Computed values

| Crystal | Method | Remark | Result |
|---|---|---|---|
| C2/c Bi2Se3O10(11-1)/I-42d CuInTe2(110) stack | r²SCAN+rVV10 with HSE06 band edges | - | valence band offset of Bi2Se3O10 with respect to CuInTe2 -3.12 eV; conduction band offset of Bi2Se3O10 with respect to CuInTe2 0.737 eV |
| P42/mnm SnO2(100) on P-4m2 AlInP2(100) [zincblende (110)], fit 2 | r²SCAN+rVV10 with HSE06 band edges | - | valence band offset of SnO2 with respect to AlInP2 -2.83 eV; conduction band offset of SnO2 with respect to AlInP2 -2.17 eV |
| P4_2/mnm SnO2(110)/F-43m YNiSb(110) stack | r²SCAN+rVV10 with HSE06 band edges | - | valence band offset of SnO2 with respect to YNiSb -3.29 eV; conduction band offset of SnO2 with respect to YNiSb -0.834 eV |
| Fm-3m ZrO2(110)/F-43m CuCl(110) stack | r²SCAN+rVV10 with HSE06 band edges | - | valence band offset of ZrO2 with respect to CuCl -2.14 eV; conduction band offset of ZrO2 with respect to CuCl 0.492 eV |
| Fm-3m KI(110)/R-3c Al2O3(01-12) stack, coincidence cell 2 | r²SCAN+rVV10 with HSE06 band edges | - | valence band offset of KI with respect to Al2O3 1.55 eV; conduction band offset of KI with respect to Al2O3 -1.93 eV |
| P2_1/c As2S3(010)/Fm-3m PbSe(111) stack | r²SCAN+rVV10 with HSE06 band edges | - | valence band offset of As2S3 with respect to PbSe -2.16 eV; conduction band offset of As2S3 with respect to PbSe 0.231 eV |
| Pnma BaH2(100) on I-42d AgGaTe2(101) | r²SCAN+rVV10 with HSE06 band edges | - | valence band offset of BaH2 with respect to AgGaTe2 -1.17 eV; conduction band offset of BaH2 with respect to AgGaTe2 1.66 eV |
| P3_121 GaPO4(10-10)/P3_221 SiO2(10-10) stack, coincidence cell 3 | r²SCAN+rVV10 with HSE06 band edges | - | valence band offset of GaPO4 with respect to SiO2 -1.06 eV |
| Cmc2_1 Ca3Ti2O7(100)/F-43m ZnSe(110) stack, coincidence cell 2 | r²SCAN+rVV10 with HSE06 band edges | - | valence band offset of Ca3Ti2O7 with respect to ZnSe -2.25 eV; conduction band offset of Ca3Ti2O7 with respect to ZnSe -0.557 eV |
| I4/mmm Rb2HgO2(001)/Pm-3m BaSnO3(100) stack | r²SCAN+rVV10 with HSE06 band edges | - | valence band offset of Rb2HgO2 with respect to BaSnO3 -0.831 eV; conduction band offset of Rb2HgO2 with respect to BaSnO3 -0.0228 eV |
| F-43m ZnSe(100) on P42/nmc ZrO2(001) | r²SCAN+rVV10 with HSE06 band edges | - | valence band offset of ZnSe with respect to ZrO2 3.76 eV; conduction band offset of ZnSe with respect to ZrO2 0.413 eV |
| F-43m SiGe(110) on F-43m DyNiSb(110) | r²SCAN+rVV10 with HSE06 band edges | 4f levels left out | valence band offset of SiGe with respect to DyNiSb 0.0905 eV; conduction band offset of SiGe with respect to DyNiSb 0.667 eV |